Calculated properties

DFT (PBEsol) run on CrFeB2 (Amm2) finished: Poisson's ratio (Hill average) = 0.227, longitudinal speed of sound in a polycrystal = 9.117 km/s, transverse speed of sound in a polycrystal = 5.419 km/s, elastic Debye temperature = 892.5 K
PET-OMAD-S (machine-learned potential) run on rock-salt LaP (Fm-3m) finished: Poisson's ratio (Hill average) = 0.366, longitudinal speed of sound in a polycrystal = 4.153 km/s, transverse speed of sound in a polycrystal = 1.907 km/s, elastic Debye temperature = 213.4 K
DFT (PBEsol) run on Sr2AlVO6 (Fm-3m, #225) finished: Poisson's ratio (Hill average) = 0.236, longitudinal speed of sound in a polycrystal = 8.042 km/s, transverse speed of sound in a polycrystal = 4.730 km/s, elastic Debye temperature = 705.0 K
DFT (LDA) run on RbKSe (F-43m) finished: Poisson's ratio (Hill average) = 0.326, longitudinal speed of sound in a polycrystal = 3.132 km/s, transverse speed of sound in a polycrystal = 1.593 km/s, elastic Debye temperature = 159.7 K